Relaxed structures from a DFT study of a Si vacancy near the interface of SiO2 on Si(111)

They can include metastable forms and reference structures, such as a clean host or a free molecule. Learned potentials proposed many of the starting structures, and made any amorphous part.

A periodic cell (H6O85Si181, charge -4), relaxed in r2SCAN:
272
Lattice="11.5491 0 0 0 13.3358 0 -0.2515 0.7446 30.4363" pbc="T T T"
Si 9.523 3.685 0.571
Si 7.589 0.248 0.684
Si 11.444 0.334 0.706
Si 9.568 10.321 0.711
Si 5.577 10.398 0.742
Si 3.727 0.463 0.803
Si 1.935 3.479 0.756
Si 5.637 3.669 0.835
Si 0.035 6.996 0.785
Si 3.723 7.03 0.794
Si 7.601 6.921 0.881
Si 1.823 10.532 0.941
Si 7.62 2.528 1.404
Si 11.417 2.549 1.438
Si 7.566 9.226 1.388
Si 1.881 5.758 1.503
Si 9.604 5.869 1.499
Si 9.533 12.534 1.509
Si 5.629 12.594 1.536
Si 5.634 5.888 1.605
Si 11.49 9.244 1.556
Si 3.699 9.266 1.59
Si 3.808 2.553 1.795
Si 1.812 12.791 1.755
Si 0.056 2.232 3.798
Si 7.624 2.517 3.801
Si 7.591 9.139 3.792
Si 1.863 5.765 3.872
Si 5.605 5.829 3.939
Si 9.638 5.78 3.858
Si 3.696 9.342 3.938
Si 11.487 9.308 3.91
Si 5.652 12.521 3.901
Si 9.524 12.478 3.876
Si 3.578 2.251 4.069
Si 1.795 0.241 4.258
Si 5.697 1.413 4.641
Si 9.54 1.387 4.583
Si -0.02 4.527 4.605
Si 7.626 4.75 4.591
Si 1.824 8.052 4.614
Si 5.623 8.108 4.639
Si 9.573 8.065 4.602
Si 7.584 11.355 4.603
Si 0.048 11.629 4.625
Si 3.731 4.57 4.683
Si 3.583 11.671 4.68
Si 1.829 1.163 6.771
Si 5.697 1.335 6.997
Si 9.553 1.338 6.957
Si -0.053 4.636 6.958
Si 3.739 4.65 7.014
Si 7.625 4.686 6.956
Si 1.838 8.024 6.968
Si 5.687 8.03 6.993
Si 9.536 8.01 6.971
Si 7.611 11.335 6.97
Si 3.772 11.376 7.009
Si 11.435 11.366 6.963
Si 1.832 3.415 7.672
Si 5.703 3.566 7.747
Si 9.545 3.564 7.736
Si 11.476 6.88 7.734
Si 1.819 10.253 7.745
Si 3.744 0.248 7.803
Si 7.627 0.226 7.757
Si 11.467 0.226 7.791
Si 3.753 6.89 7.753
Si 7.609 6.902 7.764
Si 5.685 10.246 7.783
Si 9.54 10.23 7.766
Si 1.849 3.519 10.048
Si 5.728 3.567 10.096
Si 9.555 3.57 10.091
Si -0.058 6.892 10.1
Si 3.774 6.893 10.104
Si 7.62 6.906 10.136
Si 1.826 10.215 10.101
Si 5.703 10.241 10.138
Si 9.55 10.232 10.133
Si 7.628 13.546 10.113
Si 11.442 13.553 10.143
Si 3.776 13.576 10.163
Si -0.082 2.448 10.879
Si 7.648 2.434 10.872
Si 3.796 2.486 10.881
Si 1.865 5.749 10.865
Si 5.691 5.774 10.9
Si 9.564 5.795 10.874
Si -0.088 9.099 10.931
Si 3.764 9.118 10.868
Si 7.632 9.133 10.925
Si 1.833 12.431 10.881
Si 5.706 12.456 10.935
Si 9.524 12.442 10.959
Si 7.67 2.425 13.223
Si -0.068 2.455 13.225
Si 3.822 2.516 13.23
Si 1.883 5.766 13.242
Si 9.586 5.798 13.226
Si 3.765 9.112 13.209
Si 1.827 12.407 13.227
Si 5.693 5.765 13.263
Si -0.1 9.091 13.313
Si 7.645 9.135 13.286
Si 9.502 12.449 13.336
Si 5.708 12.451 13.299
Si 1.901 1.332 13.829
Si 7.671 4.657 13.92
Si 5.704 8.007 13.939
Si 5.728 1.37 14.002
Si -0.044 4.666 14.006
Si 1.871 7.984 14.021
Si 3.771 11.314 14.003
Si 9.59 1.352 14.097
Si 9.519 7.973 14.126
Si -0.114 11.329 14.057
Si 3.781 4.695 14.17
Si 7.596 11.32 14.184
Si 1.952 1.313 16.114
Si 7.709 4.628 16.238
Si 5.736 1.386 16.346
Si 5.709 8.008 16.258
Si 3.752 11.305 16.35
Si -0.003 4.674 16.356
Si 1.904 8.001 16.382
Si 11.387 11.33 16.417
Si 9.63 1.377 16.491
Si 9.491 7.914 16.525
Si 3.789 4.707 16.617
Si 7.558 11.3 16.606
Si 3.828 13.546 17.013
Si 0.092 13.589 17.048
Si 1.838 3.421 17.129
Si 5.816 3.611 17.143
Si 7.468 6.759 17.149
Si 1.783 10.237 17.069
Si 7.632 13.614 17.147
Si 9.634 3.643 17.219
Si -0.016 6.891 17.15
Si 3.871 7.019 17.297
Si 5.569 10.122 17.264
Si 9.505 10.137 17.299
H 3.789 13.566 18.496
O 1.551 2.974 18.727
O 6.936 6.445 18.722
O 1.676 10.267 18.717
O 0.554 13.758 18.652
O 7.448 0.513 18.788
O 6.141 3.845 18.771
O 9.74 3.869 18.878
O 4.15 7.407 18.923
O 5.255 9.826 18.899
O 9.565 9.946 18.971
Si 1.213 1.611 19.526
Si 0.167 6.796 19.475
Si 6.572 5.145 19.64
Si 4.545 8.7 19.848
H 1.188 5.814 19.915
O 10.244 6.26 20.029
O 0.601 8.256 20.117
Si 1.623 9.526 20.134
O 7.972 11.665 20.13
Si 8.041 13.275 20.15
Si 9.526 4.801 20.19
O 2.552 1.078 20.273
Si 8.912 10.374 20.375
O 9.561 13.765 20.356
O 7.933 4.87 20.478
O 3.147 9.155 20.537
O 0.154 1.897 20.719
O 5.325 5.359 20.681
O 8 9.233 21.071
O 5.535 8.484 21.152
O 1.122 10.619 21.215
Si 10.667 0.884 21.429
O 7.218 13.825 21.4
O 10.158 4.153 21.519
O 10.055 10.724 21.451
O 4.78 1.423 21.552
Si 3.179 1.474 21.693
O -0.115 12.894 21.943
Si -0.1 11.28 22.013
O 2.715 2.97 22.129
Si 6.715 9.162 22.052
Si 5.196 5.511 22.282
Si 6.049 0.9 22.389
O 10.036 1.768 22.645
O 1.402 6.872 22.625
O 6.324 10.636 22.61
O 6.637 6.097 22.697
O 3.949 6.449 22.769
Si 10.434 3.338 22.866
O 2.676 13.786 22.856
H 0.648 7.335 22.997
O 5.112 4.11 23.091
O 0.423 3.425 23.271
O 5.591 12.996 23.291
O 6.62 2.025 23.384
Si 1.992 3.396 23.522
O 7.095 8.414 23.464
Si 2.566 6.363 23.632
O 0.031 10.835 23.551
Si 6.06 11.586 23.888
Si 7.017 6.901 24.03
O 9.672 4.009 24.11
O 2.443 4.821 24.066
Si 5.993 3.281 24.162
Si 2.293 0.718 24.416
O 8.427 6.34 24.627
O 2.369 2.31 24.657
O 0.773 13.611 24.675
O 7.216 4.08 24.817
O 4.838 11.067 24.802
H 9.886 13.083 24.846
O 2.32 10.903 24.947
O 7.349 11.785 24.862
O 2.4 7.148 25.048
Si 0.741 10.595 24.969
Si 8.646 4.774 25.069
O 5.796 6.639 25.086
O 0.619 9.03 25.299
O 5.027 2.839 25.373
O 3.333 13.264 25.365
Si 3.568 11.676 25.599
Si 11.119 13.079 25.629
O 0.029 11.566 26.046
Si 1.502 7.958 26.129
Si 7.551 12.03 26.462
O 9.116 4.685 26.606
Si 5.741 6.273 26.678
O 7.525 13.599 26.829
O 10.934 0.67 26.92
Si 5.06 3.25 26.945
O 8.954 11.355 26.906
O 5.781 4.702 27.029
O 0.371 7.174 27.003
O 7.078 6.989 27.184
O 2.518 8.633 27.188
O 3.774 11.455 27.184
O 4.386 6.819 27.333
O 6.368 11.321 27.267
O 3.594 3.334 27.576
O 5.871 2.116 27.741
O 8.422 2.485 27.786
O 10.895 3.159 27.829
O 10.633 9.42 27.773
O 1.538 1.81 27.894
Si 9.396 3.753 27.915
Si 7.284 1.382 27.984
O 4.947 9.253 27.992
Si 5.038 10.864 28.029
Si -0.054 1.668 28.06
O 9.495 7.093 28.119
Si 10.927 7.846 28.116
Si 3.794 8.129 28.062
Si 9.306 10.308 28.098
O 8.066 9.26 28.172
Si 7.986 7.651 28.316
Si 2.656 2.657 28.71
O 9.179 4.503 29.323
O 7.323 0.756 29.458
O 11.079 1.037 29.475
O 9.438 11.108 29.478
O 5.07 11.364 29.539
O 3.479 1.587 29.603
O 1.961 3.847 29.573
O 0.029 7.724 29.57
O 3.384 7.803 29.564
O 7.278 7.294 29.696
H 5.233 4.434 29.783
H 1.583 11.377 29.88

A periodic cell (H6O85Si181, charge -3, net moment 1 μB), relaxed in r2SCAN:
272
Lattice="11.5491 0 0 0 13.3358 0 -0.2515 0.7446 30.4363" pbc="T T T"
Si 9.491 3.592 0.606
Si 7.529 0.154 0.68
Si -0.004 6.882 0.731
Si 1.814 10.291 0.717
Si 5.572 10.31 0.716
Si 9.562 10.257 0.679
Si 11.37 0.209 0.755
Si 1.884 3.408 0.781
Si 3.712 6.918 0.761
Si 3.609 0.306 0.925
Si 5.601 3.552 0.862
Si 7.582 6.834 0.864
Si 7.587 2.426 1.419
Si 7.569 9.154 1.359
Si 11.396 2.45 1.481
Si 1.854 5.69 1.496
Si 9.581 5.792 1.497
Si 3.706 9.146 1.532
Si 11.477 9.119 1.471
Si 5.574 12.497 1.545
Si 9.447 12.454 1.535
Si 5.619 5.788 1.591
Si 1.662 12.412 1.731
Si 3.741 2.451 1.809
Si 7.609 2.484 3.81
Si 7.64 9.187 3.764
Si 0.1 9.456 3.8
Si 11.414 2.44 3.866
Si 1.853 5.763 3.862
Si 5.648 5.796 3.927
Si 9.613 5.898 3.851
Si 3.784 9.144 3.887
Si 9.63 12.384 3.886
Si 5.547 12.466 3.895
Si 3.649 2.367 4.098
Si 1.241 11.971 4.244
Si 9.68 8.213 4.533
Si 9.479 1.3 4.581
Si 7.652 4.745 4.588
Si 11.468 4.676 4.636
Si 1.831 8.028 4.564
Si 5.731 8.053 4.613
Si 7.582 11.425 4.551
Si 1.671 1.125 4.702
Si 5.683 1.358 4.666
Si 3.731 4.646 4.722
Si 3.564 11.365 4.67
Si 0.13 11.53 6.68
Si 7.664 4.749 6.949
Si 1.876 8.079 6.93
Si 9.605 8.128 6.907
Si 7.678 11.39 6.914
Si 1.824 1.4 7.033
Si 5.729 1.381 7.012
Si 9.565 1.377 6.951
Si -0.055 4.734 6.987
Si 3.789 4.742 7.047
Si 5.741 8.081 6.972
Si 3.816 11.375 7.01
Si 9.713 10.389 7.591
Si 5.743 3.626 7.749
Si 9.566 3.606 7.736
Si -0.047 6.976 7.727
Si 7.681 6.987 7.73
Si 1.855 10.305 7.738
Si 3.778 0.281 7.779
Si 7.653 0.26 7.758
Si 11.473 0.26 7.794
Si 1.861 3.625 7.791
Si 3.797 6.98 7.751
Si 5.767 10.3 7.762
Si 9.629 10.326 10.011
Si -0.081 0.268 10.144
Si 3.797 0.286 10.146
Si 7.652 0.262 10.111
Si 1.872 3.622 10.136
Si 5.757 3.623 10.095
Si 9.576 3.623 10.089
Si -0.034 6.967 10.093
Si 3.809 6.959 10.102
Si 7.667 6.97 10.104
Si 1.862 10.265 10.09
Si 5.748 10.29 10.117
Si -0.065 2.504 10.886
Si 3.825 2.537 10.881
Si 7.671 2.486 10.874
Si 1.888 5.847 10.899
Si 5.731 5.84 10.884
Si 9.597 5.853 10.867
Si -0.063 9.175 10.915
Si 3.803 9.182 10.864
Si 7.707 9.208 10.859
Si 1.858 12.478 10.88
Si 5.729 12.504 10.925
Si 9.552 12.494 10.947
Si -0.056 2.506 13.229
Si 7.688 2.479 13.224
Si 3.843 2.562 13.228
Si 5.721 5.822 13.25
Si 9.612 5.853 13.219
Si 3.795 9.172 13.205
Si 7.688 9.195 13.239
Si 1.85 12.459 13.227
Si 1.902 5.839 13.262
Si -0.079 9.154 13.299
Si 5.726 12.503 13.291
Si 9.524 12.499 13.325
Si 1.916 1.386 13.833
Si 7.694 4.714 13.918
Si 5.741 8.071 13.915
Si 5.746 1.419 14.007
Si -0.026 4.719 14.014
Si 1.893 8.059 14.031
Si 3.791 11.37 14.017
Si 9.599 1.4 14.101
Si 9.542 8.03 14.117
Si -0.097 11.384 14.061
Si 3.802 4.75 14.16
Si 7.614 11.368 14.169
Si 1.955 1.357 16.118
Si 7.723 4.675 16.236
Si 5.723 8.058 16.238
Si 5.744 1.425 16.351
Si 0.005 4.721 16.365
Si 1.906 8.055 16.389
Si 3.76 11.354 16.367
Si 11.393 11.372 16.423
Si 9.629 1.419 16.497
Si 9.496 7.961 16.519
Si 3.799 4.745 16.609
Si 7.565 11.34 16.593
Si 3.829 13.597 17.024
Si 1.842 3.462 17.143
Si 5.828 3.653 17.137
Si 7.468 6.804 17.147
Si 1.788 10.286 17.091
Si 0.091 13.631 17.05
Si 9.641 3.686 17.23
Si -0.015 6.94 17.156
Si 7.634 13.649 17.16
Si 3.878 7.059 17.277
Si 5.579 10.161 17.267
Si 9.504 10.178 17.303
H 3.787 13.634 18.506
O 0.55 0.462 18.648
O 1.556 3.004 18.735
O 6.922 6.488 18.71
O 1.676 10.316 18.735
O 7.442 0.52 18.798
O 6.164 3.881 18.758
O 9.751 3.904 18.886
O 4.156 7.439 18.898
O 5.277 9.847 18.896
O 9.54 9.979 18.967
Si 1.205 1.643 19.538
Si 0.189 6.826 19.481
Si 6.575 5.184 19.634
Si 4.563 8.716 19.841
H 1.228 5.845 19.874
O 10.281 6.276 20.05
O 0.624 8.284 20.12
Si 1.641 9.559 20.148
Si 9.536 4.829 20.206
O 7.952 11.681 20.162
Si 8.027 13.291 20.171
O 2.53 1.089 20.288
Si 8.903 10.393 20.388
O 9.549 13.778 20.365
O 7.942 4.926 20.462
O 3.169 9.184 20.529
O 0.132 1.928 20.716
O 5.322 5.37 20.667
O 5.554 8.46 21.13
O 8.013 9.235 21.084
O 1.141 10.637 21.241
O 7.201 0.529 21.407
Si 10.661 0.899 21.433
O 10.068 10.742 21.435
O 10.127 4.165 21.543
O 4.748 1.413 21.57
Si 3.148 1.468 21.718
O -0.109 12.913 21.934
Si -0.096 11.299 22.019
Si 6.72 9.131 22.056
O 2.683 2.962 22.156
Si 5.189 5.492 22.273
Si 6.016 0.883 22.404
O 1.387 6.795 22.593
O 6.299 10.593 22.611
O 10.036 1.772 22.656
O 6.636 6.061 22.694
O 3.941 6.43 22.754
Si 10.413 3.346 22.888
O 2.632 13.778 22.873
H 0.614 7.231 22.957
O 5.101 4.082 23.065
O 0.4 3.471 23.292
O 5.562 12.949 23.259
O 6.559 1.98 23.444
O 7.092 8.372 23.464
Si 1.967 3.394 23.551
Si 2.558 6.338 23.619
O 0.008 10.856 23.558
Si 6.03 11.55 23.88
Si 7.001 6.86 24.035
O 9.63 3.974 24.138
O 2.46 4.806 24.097
Si 5.937 3.263 24.18
Si 2.249 0.703 24.437
O 2.314 2.294 24.681
O 8.397 6.295 24.662
O 0.732 13.593 24.71
O 7.167 4.043 24.847
O 4.805 11.046 24.796
O 7.323 11.75 24.846
H 9.849 13.051 24.87
O 2.376 7.16 25.01
Si 0.71 10.579 24.974
O 2.291 10.879 24.957
Si 8.601 4.727 25.103
O 5.763 6.581 25.067
O 0.571 9.013 25.284
O 4.934 2.868 25.38
O 3.301 13.245 25.37
Si 3.541 11.656 25.599
Si 11.079 13.044 25.657
Si 1.456 7.932 26.099
O 0 11.534 26.066
Si 7.532 11.954 26.45
O 9.055 4.609 26.644
Si 5.689 6.234 26.663
O 7.522 13.518 26.844
O 0.324 7.113 26.938
O 8.93 11.257 26.874
Si 5.019 3.212 26.966
O 10.878 13.944 26.966
O 5.724 4.673 27.067
O 7.01 6.977 27.171
O 2.448 8.594 27.193
O 6.346 11.229 27.238
O 3.757 11.431 27.184
O 4.318 6.79 27.273
O 5.869 2.059 27.686
O 3.592 3.228 27.684
O 10.873 3.107 27.848
O 10.612 9.344 27.794
O 1.505 1.744 27.885
O 8.417 2.396 27.859
Si 9.368 3.683 27.948
Si 7.257 1.306 27.986
Si 3.732 8.076 28.043
O 4.878 9.207 28.016
Si 5.014 10.815 28.019
Si -0.086 1.613 28.085
O 9.446 7.022 28.064
Si 10.888 7.754 28.077
Si 9.288 10.245 28.094
O 8.045 9.204 28.217
Si 7.949 7.594 28.302
Si 2.6 2.55 28.767
O 9.173 4.434 29.364
O 9.424 11.094 29.447
O 11.087 1.012 29.524
O 0 7.553 29.52
O 3.347 7.68 29.538
O 5.082 11.335 29.524
O 7.215 14.014 29.458
O 1.902 3.756 29.609
O 3.298 1.442 29.725
O 7.258 7.2 29.683
H 1.658 11.085 29.66
H 5.159 4.3 29.817

A periodic cell (H6O85Si181, charge -2), relaxed in r2SCAN:
272
Lattice="11.5491 0 0 0 13.3358 0 -0.2515 0.7446 30.4363" pbc="T T T"
Si 9.572 3.584 0.595
Si 7.671 0.177 0.682
Si 3.757 6.923 0.744
Si 1.856 10.303 0.679
Si 9.604 10.258 0.686
Si 5.603 10.351 0.697
Si 0.055 0.202 0.822
Si 3.812 0.344 0.786
Si 1.981 3.427 0.766
Si 5.69 3.583 0.847
Si 0.043 6.901 0.751
Si 7.623 6.846 0.856
Si 7.587 9.17 1.341
Si 7.669 2.446 1.418
Si 11.505 2.454 1.481
Si 1.903 5.702 1.497
Si 9.623 5.787 1.484
Si 11.512 9.144 1.497
Si 3.729 9.154 1.489
Si 5.719 12.536 1.532
Si 9.618 12.467 1.512
Si 5.661 5.814 1.587
Si 2.022 12.426 1.688
Si 3.843 2.462 1.768
Si 7.557 9.189 3.749
Si 7.676 2.489 3.803
Si 9.604 5.769 3.843
Si 3.554 9.447 3.818
Si 0.065 2.336 3.857
Si 1.864 5.772 3.858
Si 5.635 5.93 3.915
Si 11.43 9.165 3.858
Si 9.635 12.441 3.868
Si 5.438 12.479 3.875
Si 3.824 2.478 4.065
Si 2.732 11.958 4.188
Si 7.545 11.419 4.55
Si 5.782 1.342 4.635
Si 9.603 1.351 4.601
Si -0.025 4.603 4.633
Si 7.613 4.747 4.582
Si 1.816 8.033 4.57
Si 9.493 8.038 4.568
Si 5.544 8.237 4.576
Si 0.178 11.39 4.597
Si 2.024 1.09 4.676
Si 3.778 4.728 4.71
Si 3.596 11.48 6.729
Si 7.612 4.737 6.943
Si 1.823 8.069 6.934
Si 5.647 8.128 6.935
Si 9.508 8.059 6.942
Si 7.561 11.375 6.916
Si 11.437 11.361 6.939
Si 1.848 1.37 7.009
Si 5.703 1.363 6.988
Si 9.549 1.373 6.964
Si 3.764 4.735 7.039
Si 11.472 4.712 6.98
Si 5.547 10.373 7.645
Si 7.622 0.25 7.745
Si 5.705 3.599 7.742
Si 9.53 3.609 7.73
Si 3.747 6.974 7.746
Si 7.566 6.973 7.726
Si 11.45 6.954 7.723
Si 1.818 10.291 7.74
Si 9.495 10.286 7.73
Si 3.761 0.247 7.787
Si 11.458 0.244 7.762
Si 1.833 3.599 7.774
Si 5.646 10.308 10.035
Si 7.616 0.249 10.101
Si 3.769 0.276 10.145
Si 11.44 0.253 10.123
Si 1.838 3.606 10.121
Si 5.714 3.607 10.09
Si 9.533 3.615 10.081
Si 11.464 6.948 10.09
Si 3.759 6.952 10.097
Si 7.589 6.96 10.1
Si 1.803 10.251 10.088
Si 9.519 10.275 10.101
Si 3.784 2.524 10.882
Si 7.63 2.473 10.871
Si 11.443 2.492 10.87
Si 1.841 5.832 10.895
Si 5.669 5.821 10.892
Si 9.533 5.847 10.858
Si 3.744 9.177 10.861
Si 7.576 9.195 10.869
Si 11.43 9.154 10.926
Si 1.825 12.467 10.874
Si 5.69 12.492 10.921
Si 9.511 12.484 10.944
Si -0.095 2.493 13.216
Si 7.652 2.468 13.223
Si 3.806 2.551 13.228
Si 9.563 5.842 13.211
Si 3.75 9.163 13.204
Si 7.609 9.18 13.245
Si 1.819 12.449 13.219
Si 1.863 5.826 13.26
Si 5.674 5.805 13.257
Si 11.428 9.136 13.307
Si 5.696 12.489 13.289
Si 9.491 12.489 13.322
Si 1.873 1.377 13.836
Si 7.649 4.702 13.93
Si 5.678 8.051 13.948
Si 5.705 1.407 14.013
Si -0.071 4.712 14.012
Si 1.85 8.045 14.043
Si 3.756 11.364 14.022
Si 9.56 1.39 14.109
Si 9.483 8.023 14.113
Si 11.417 11.374 14.062
Si 3.755 4.736 14.177
Si 7.576 11.358 14.182
Si 1.919 1.349 16.121
Si 7.688 4.663 16.25
Si 5.682 8.041 16.27
Si 5.71 1.414 16.358
Si -0.028 4.715 16.365
Si 1.875 8.04 16.403
Si 3.733 11.345 16.373
Si 11.369 11.362 16.423
Si 9.598 1.406 16.507
Si 9.457 7.953 16.518
Si 3.765 4.735 16.629
Si 7.539 11.33 16.61
Si 3.791 13.588 17.029
Si 1.762 10.277 17.102
Si 0.063 13.62 17.068
Si 1.807 3.453 17.155
Si 5.796 3.641 17.158
Si 9.613 3.677 17.239
Si 7.437 6.791 17.171
Si -0.054 6.935 17.16
Si 7.6 13.643 17.173
Si 3.842 7.048 17.316
Si 5.548 10.153 17.287
Si 9.484 10.167 17.311
H 3.744 13.627 18.509
O 1.523 2.992 18.739
O 6.909 6.463 18.733
O 1.657 10.312 18.741
O 0.545 13.781 18.654
O 7.417 0.523 18.806
O 6.141 3.864 18.773
O 9.743 3.9 18.886
O 4.129 7.431 18.929
O 5.239 9.843 18.908
O 9.557 9.957 18.966
Si 0.155 6.832 19.487
Si 1.197 1.627 19.551
Si 6.567 5.158 19.662
H 1.195 5.848 19.871
Si 4.536 8.715 19.869
O 10.244 6.283 20.041
O 0.593 8.289 20.118
O 7.955 11.661 20.108
Si 9.533 4.821 20.214
Si 1.614 9.56 20.16
Si 8.027 13.27 20.162
O 2.536 1.085 20.28
O 9.551 13.757 20.34
Si 8.9 10.378 20.38
O 7.939 4.886 20.476
O 3.139 9.183 20.546
O 0.123 1.905 20.723
O 5.322 5.346 20.697
O 5.537 8.471 21.148
O 7.999 9.219 21.053
O 1.111 10.646 21.239
Si 10.636 0.889 21.436
O 10.043 10.737 21.447
O 7.218 13.813 21.418
O 10.175 4.175 21.533
O 4.774 1.384 21.554
Si 3.174 1.459 21.708
Si -0.122 11.295 22.037
O -0.144 12.909 21.965
O 2.738 2.965 22.131
Si 6.726 9.136 22.054
Si 5.213 5.492 22.306
Si 6.039 0.873 22.406
O 9.987 1.782 22.63
O 1.422 6.869 22.589
O 6.332 10.609 22.601
O 6.669 6.069 22.687
O 3.966 6.433 22.774
Si 10.444 3.333 22.872
O 2.646 13.777 22.863
H 0.658 7.312 22.963
O 5.133 4.096 23.122
O 0.438 3.348 23.259
O 5.583 12.96 23.29
O 6.607 1.993 23.404
Si 2.006 3.376 23.526
O 7.123 8.382 23.454
Si 2.569 6.353 23.616
O 0.001 10.838 23.568
Si 6.06 11.551 23.884
Si 7.051 6.868 24.026
O 9.723 4.016 24.128
O 2.421 4.816 24.054
Si 6.018 3.261 24.188
Si 2.299 0.708 24.437
O 2.408 2.301 24.664
O 8.45 6.312 24.654
O 0.779 13.622 24.739
O 7.265 4.038 24.828
O 4.835 11.023 24.787
O 7.355 11.746 24.848
O 2.313 10.884 24.926
H 9.895 13.113 24.94
O 2.397 7.143 25.025
Si 0.734 10.577 24.973
Si 8.684 4.747 25.099
O 5.818 6.588 25.059
O 0.606 9.011 25.291
O 5.066 2.838 25.416
O 3.35 13.234 25.357
Si 3.569 11.642 25.582
Si 11.142 13.062 25.701
Si 1.49 7.932 26.11
O 0.041 11.536 26.069
Si 7.549 11.958 26.453
O 9.172 4.629 26.633
Si 5.762 6.265 26.657
O 7.502 13.523 26.843
O 8.956 11.288 26.895
Si 5.132 3.253 26.983
O 0.359 7.127 26.966
O 10.988 13.92 27.045
O 5.857 4.705 27.058
O 7.065 7.051 27.149
O 2.497 8.593 27.189
O 6.369 11.206 27.225
O 3.776 11.408 27.167
O 4.382 6.794 27.268
O 3.674 3.352 27.631
O 8.497 2.399 27.747
O 5.939 2.115 27.781
O 10.646 9.369 27.791
O 1.627 1.793 27.857
O 10.956 3.083 27.907
Si 9.454 3.673 27.928
Si 7.332 1.33 27.981
Si 3.772 8.065 28.046
Si 5.035 10.817 28.016
Si 0.052 1.609 28.129
O 9.486 7.044 28.095
Si 10.924 7.783 28.093
O 4.905 9.21 28.069
Si 9.33 10.275 28.107
Si 7.989 7.626 28.313
O 8.091 9.237 28.267
Si 2.718 2.631 28.713
O 9.224 4.397 29.356
O 0.033 7.611 29.542
O 3.364 7.634 29.526
O 9.486 11.12 29.463
O 5.107 11.383 29.507
O 7.413 14.051 29.461
O -0.213 0.988 29.589
O 3.522 1.554 29.616
O 1.986 3.792 29.591
H 1.541 11.031 29.621
O 7.284 7.203 29.68
H 5.284 4.36 29.799
